PBEsol on HSE06 geometries predicts that Cd on Si's site in diamond cubic Si (Fd-3m) (charge +1, spin 3/2, about Td symmetry, nucleus: Si with 4 Si at 2.33 to 2.36 Å, 3.89 Å from the atom with the most spin, mean of 12 alike) (remark: the isotropic part lacks core polarization) has an isotropic part of the ²⁹Si hyperfine tensor of 0.09 MHz and a ²⁹Si anisotropic hyperfine parameter b (with A∥ = a + 2b) of -1.02 MHz.